Computed values

bare β-Si3N4 (0001) surface, O atom (in CHO; bonded to C, and to Si of the surface) of reacted HCOOH (split into OH (on Si) and CHO (on N and Si)), coverage 0.67 per nm² | r²SCAN ΔSCF on r²SCAN+rVV10 geometries (remark: its lab check passed, but had no case like this; the surface is metastable, as it has a lower form; other products may be lower; less sure, as electrons probably drifted into a level that the hole pulls down) | O 1s binding energy (referenced to the vacuum level of the adsorbate-free surface, calibrated to one measured line) 539.07 eV
hydroxyl-covered wurtzite-type ZnO(0001) bearing 5.6 bridge-bonded OH groups per square nanometer, surface O atom (bonded to 3 Zn, and to In of the adsorbate; 0.1 Å below the adsorbate-free surface's top heavy atom) beside the adsorbed product of the step O-H* + In(acac)3 → O-In(acac)2* + Hacac, coverage 0.92 per nm² | HSE06 ΔSCF on r²SCAN+rVV10 geometries (remark: its lab check passed, but had no case like this; the slab has an unscreened polarization field; the slab's own field lowers the top's lines by roughly 0.2 eV against the substrate's; the product may have lower forms) | O 1s binding energy (referenced to the vacuum level of the adsorbate-free surface, calibrated to one measured line) 532.49 eV | ΔE_B(O 1s) relative to the substrate line -0.63 eV
(101) face of alpha-cristobalite SiO2 carrying 4.9 hydroxyls per square nanometre as single silanols, surface O atom (bonded to H and Si, and to Co of the adsorbate; level with the adsorbate-free surface's top heavy atom) beside the adsorbed product of the step O-Co(C5H5)* + HCOOH → O-Co(O2CH)* + CpH (earlier: CoCp2 binds at O-H and loses Cp as CpH), coverage 0.61 per nm² | HSE06 ΔSCF on r²SCAN+rVV10 geometries (remark: its lab check passed, but had no case like this; the product may have lower forms) | O 1s binding energy (referenced to the vacuum level of the adsorbate-free surface, calibrated to one measured line) 539.69 eV | ΔE_B(O 1s) relative to the substrate line 1.73 eV
bare Co(0001), O atom (bonded to C, and to Co of the surface; one of 2 alike) of intact adsorbed CoCp(CO)2, coverage 1.19 per nm² | RPBE ΔSCF on r²SCAN+rVV10 geometries (remark: its lab check passed, but had no case like this) | O 1s core-level binding energy (CLBE, Fermi-level reference, aligned to one measured peak) 530.79 eV
OH-terminated anatase TiO2(001) (4.7 terminal OH nm⁻²), surface O atom (bonded to H and Ti, and to Zr of the adsorbate; 0.4 Å above the adsorbate-free surface's top heavy atom) beside intact adsorbed ZrCl4, coverage 0.78 per nm² | r²SCAN ΔSCF on r²SCAN+rVV10 geometries (remark: its lab check passed, but had no case like this; the real surface's full reconstruction is left out) | O 1s binding energy (referenced to the vacuum level of the adsorbate-free surface, calibrated to one measured line) 537.33 eV | ΔE_B(O 1s) relative to the substrate line 1.68 eV | O 1s XPS shift due to initial-state effects, measured from the substrate's own peak 0.40 eV | O 1s core-level shift from the substrate line (final-state part only) 1.28 eV
pristine hexagonal La2O3(0001), surface O atom (bonded to 4 La; 0.9 Å below the adsorbate-free surface's top heavy atom) beside reacted HCl (split into Cl (on La) and H (on O)), coverage 0.83 per nm² | HSE06 ΔSCF on r²SCAN+rVV10 geometries (remark: its lab check passed, but had no case like this; other products may be lower; a little less sure, as it converged slowly) | O 1s binding energy (referenced to the vacuum level of the adsorbate-free surface, calibrated to one measured line) 532.98 eV
Mo(110)/a-Al2O3/Mo(110) MIM structure with 6.2 added oxygen atoms per nm², O atom (bonded to 3 Al at 1.74 to 1.93 Å; 2.8 Å from the defect's centre; 3.1 Å into the amorphous Al2O3 from the electrode's outer plane) at H on O's site (1.0 Å outside the electrode's outer plane) in a stack | r²SCAN ΔSCF (remark: atoms' shifts narrowly missed their lab check; one small model of the interface; the stack has a lower, rebuilt form; the oxide's binding energies are probably too high) | O 1s core-electron binding energy (CEBE) from the Fermi level, with one-line calibration to experiment 531.39 eV
Si(100)-(2×1) with the dangling bond of every dimer atom saturated by one F, O atom (bonded to C and Al, and to Si of the surface) of intact adsorbed AlMe2(OiPr), coverage 0.85 per nm² | HSE06 ΔSCF on r²SCAN+rVV10 geometries (remark: its lab check passed, but had no case like this; at best metastable, as a reacted form is lower) | O 1s binding energy (referenced to the vacuum level of the adsorbate-free surface, calibrated to one measured line) 538.93 eV
HfO2(-111) (monoclinic, hydroxylated, 2.3 terminal OH nm⁻² + 2.3 bridging OH nm⁻²), surface O atom (bonded to 3 Hf, and to Si of the adsorbate; 1.4 Å below the adsorbate-free surface's top heavy atom) beside intact adsorbed SiH3(NEt2), coverage 0.76 per nm² | HSE06 ΔSCF on r²SCAN+rVV10 geometries (remark: its lab check passed, but had no case like this) | O 1s binding energy (referenced to the vacuum level of the adsorbate-free surface, calibrated to one measured line) 535.70 eV | ΔE_B(O 1s) relative to the substrate line 0.50 eV
bare (111) face of Cu2O, surface O atom (bonded to 3 Cu, and to Ga of the adsorbate; 0.3 Å below the adsorbate-free surface's top heavy atom) beside reacted GaMe3 (split into C2H6Ga (on O) and CH3O (with O from the slab, with no bond to the surface)), coverage 0.81 per nm² | HSE06 ΔSCF on r²SCAN+rVV10 geometries (remark: its lab check passed, but had no case like this; another termination may be more stable; the surface is metastable, as it has a lower form; includes a rearrangement of the slab; other products may be lower) | O 1s binding energy (referenced to the vacuum level of the adsorbate-free surface, calibrated to one measured line) 535.67 eV | ΔE_B(O 1s) relative to the substrate line 0.00 eV
O(2×1)/W(110) with threefold-hollow adsorption at θ_O = 0.5, surface O atom (bonded to 3 W, and to Si of the adsorbate; 0.2 Å above the adsorbate-free surface's top heavy atom) beside reacted SiMe3Cl (split into C3H9Si (on O) and Cl (on W)), coverage 0.88 per nm² | RPBE ΔSCF on r²SCAN+rVV10 geometries (remark: its lab check passed, but had no case like this; other products may be lower) | O 1s core-level binding energy (CLBE, Fermi-level reference, aligned to one measured peak) 531.69 eV
clean p(2×2)-reconstructed Si0.5Ge0.5(100) surface with asymmetric dimers, O atom (bonded to C) of intact adsorbed CO2, coverage 0.82 per nm² | HSE06 ΔSCF on r²SCAN+rVV10 geometries (remark: one random arrangement of the alloy; less sure, as electrons probably drifted into a level that the hole pulls down) | O 1s binding energy (referenced to the vacuum level of the adsorbate-free surface, calibrated to one measured line) 535.97 eV
AlN(10-10) surface with every topmost Al capped by one OH and every topmost N by one H, surface O atom (bonded to H and Al, and to Zr of the adsorbate; donating an H bond to O; level with the adsorbate-free surface's top heavy atom; one of 2 alike) beside intact adsorbed ZrCl4, coverage 1.08 per nm² | HSE06 ΔSCF on r²SCAN+rVV10 geometries (remark: its lab check passed, but had no case like this; the surface is metastable, as it has a lower form) | O 1s binding energy (referenced to the vacuum level of the adsorbate-free surface, calibrated to one measured line) 536.95 eV
bare Cu(111), O atom (in C4CoO4; bonded to C; O-C 1.16 Å; one of 6 alike) of reacted Co2(CO)8 (split into 2 × C4CoO4 (on Cu)), coverage 1.14 per nm² | r²SCAN ΔSCF on r²SCAN+rVV10 geometries (remark: its lab check passed, but had no case like this; other products may be lower) | O 1s core-level binding energy (CLBE, Fermi-level reference, aligned to one measured peak) 531.86 eV
surface-hydroxylated (0001) α-Al2O3 (areal density of bridging OH = 15.3 nm⁻²), surface O atom (bonded to H and 2 Al, and to Al of the adsorbate; level with the adsorbate-free surface's top heavy atom; one of 2 alike) beside the adsorbed product of the step O-H* + AlMe2(OiPr) → O-AlMe(OiPr)* + CH4, coverage 0.73 per nm² | HSE06 ΔSCF on r²SCAN+rVV10 geometries (remark: its lab check passed, but had no case like this; the product may have lower forms) | O 1s binding energy (referenced to the vacuum level of the adsorbate-free surface, calibrated to one measured line) 536.30 eV | ΔE_B(O 1s) relative to the substrate line 2.14 eV
hydroxylated monoclinic ZrO2(-111) surface (4.5 bridging OH/nm²), surface O atom (bonded to H and Zr, and to Hf of the adsorbate; 0.9 Å above the adsorbate-free surface's top heavy atom) beside intact adsorbed HfI4, coverage 0.75 per nm² | r²SCAN ΔSCF on r²SCAN+rVV10 geometries (remark: its lab check passed, but had no case like this; a bond of the surface opens) | O 1s binding energy (referenced to the vacuum level of the adsorbate-free surface, calibrated to one measured line) 536.39 eV | ΔE_B(O 1s) relative to the substrate line 1.73 eV | O 1s XPS shift due to initial-state effects, measured from the substrate's own peak 0.85 eV | O 1s core-level shift from the substrate line (final-state part only) 0.88 eV
OH-terminated amorphous Ta2O5 (4.7 OH nm⁻²), surface O atom (bonded to 2 Ta, and to Al of the adsorbate; 1.7 Å below the adsorbate-free surface's top heavy atom) beside the adsorbed product of the step O-H* + AlMe2(OiPr) → O-AlMe(OiPr)* + CH4, coverage 0.79 per nm² | HSE06 ΔSCF on r²SCAN+rVV10 geometries (remark: its lab check passed, but had no case like this; one small patch, and a learned potential made the glass; the surface is metastable, as it has a lower form; the product may have lower forms) | O 1s binding energy (referenced to the vacuum level of the adsorbate-free surface, calibrated to one measured line) 535.44 eV | ΔE_B(O 1s) relative to the substrate line 0.13 eV
m-HfO2(010) sandwiched by Pt(111) electrodes, O atom (bonded to 4 Hf at 2.09 to 2.69 Å; 2.5 Å from the defect's centre; 4.3 Å into the monoclinic HfO2(010) from the electrode's outer plane) at interstitial F (1.9 Å into the monoclinic HfO2(010) from the electrode's outer plane) in a stack | PBEsol ΔSCF on r²SCAN geometries (remark: atoms' shifts narrowly missed their lab check; one small model of the interface; the oxide's binding energies are probably too high) | O 1s core-electron binding energy (CEBE) from the Fermi level, with one-line calibration to experiment 530.33 eV
fully NH-covered TiN(111), with NH on the N sites that continue the bulk lattice, O atom (bonded to Ru; accepting an H bond from N; one of 2 alike) of intact adsorbed RuO4, coverage 1.08 per nm² | r²SCAN ΔSCF on r²SCAN+rVV10 geometries (remark: its lab check passed, but had no case like this; an idealized termination; a bond of the surface opens) | O 1s core-level binding energy (CLBE, Fermi-level reference, aligned to one measured peak) 529.43 eV
bare Mo(110), O atom (bonded to C and Si, and to Mo of the surface; one of 2 alike) of intact adsorbed (3-aminopropyl)triethoxysilane, coverage 0.65 per nm² | PBEsol ΔSCF on r²SCAN+rVV10 geometries (remark: its lab check passed, but had no case like this) | O 1s core-level binding energy (CLBE, Fermi-level reference, aligned to one measured peak) 533.11 eV
(010)-oriented β-Ga2O3 with a hydroxylated surface (terminal OH: 5.8 × 10¹⁴ cm⁻², bridging OH: 5.8 × 10¹⁴ cm⁻²), surface O atom (bonded to Ga, and to Hf of the adsorbate; 0.1 Å below the adsorbate-free surface's top heavy atom) beside reacted HfCp(NMe2)3 (turned into C11H25HfN3 (with H2 from the slab, on O)), coverage 0.73 per nm² | r²SCAN ΔSCF on r²SCAN+rVV10 geometries (remark: its lab check passed, but had no case like this; other products may be lower) | O 1s binding energy (referenced to the vacuum level of the adsorbate-free surface, calibrated to one measured line) 535.07 eV | ΔE_B(O 1s) relative to the substrate line -0.67 eV | O 1s XPS shift due to initial-state effects, measured from the substrate's own peak -0.42 eV | O 1s core-level shift from the substrate line (final-state part only) -0.25 eV
4H-SiC(0001) surface whose top silicon atoms each carry one chemisorbed OH, surface O atom (bonded to Si, and to C of the adsorbate; level with the adsorbate-free surface's top heavy atom) beside reacted CF2 (turned into CHF2 (with H from the slab, on O)), coverage 1.02 per nm² | HSE06 ΔSCF on r²SCAN+rVV10 geometries (remark: an idealized termination; other products may be lower) | O 1s binding energy (referenced to the vacuum level of the adsorbate-free surface, calibrated to one measured line) 537.52 eV
bare Ta(110), O atom (in C4O4W; bonded to C) of the adsorbed product of the step W(CO)5* → W(CO)4* + CO* (earlier: W(CO)6 dissociates at its bond to CO), coverage 0.81 per nm² | r²SCAN ΔSCF on r²SCAN+rVV10 geometries (remark: its lab check passed, but had no case like this; the product may have lower forms; a charge-transfer final state, so the main line may lie higher) | O 1s core-level binding energy (CLBE, Fermi-level reference, aligned to one measured peak) 532.03 eV